Calculated properties

DFT-r2SCAN run on CaMnAsBi (space group #119), keeping the BaMnAsBi lattice (remark: doubtful) finished: density of states N(E) averaged over approximately EF ± 0.2 eV = 0.260 states/eV per atom
DFT (LDA) run on Mn2Al2PbSi (space group #99), FM spin arrangement finished: lattice parameter along the a axis = 3.966 Å, c = 5.867 Å, density ρ = 7.183 g/cm³, average nearest-neighbor distance = 2.494 Å